DFT results

r2SCAN gives BaSrZrO4 [No. 12] a theoretical density of 5.61 g/cm3.

r2SCAN predicts that Ba2CuTe3 [Cmcm] has a theoretical density of 5.29 g/cm3, an energy relative to the most stable decomposition products of 23 meV atom⁻¹, a cohesive energy of 3.88 eV per atom and an electronic DOS g(E_F) of 0.15 per eV per atom.

r²SCAN+U gives VAsO4 [No. 62] a formation enthalpy of -1.9 eV per atom.

r2SCAN gives Sr3CaH6F2 [No. 216] a formation enthalpy of -1.5 eV per atom.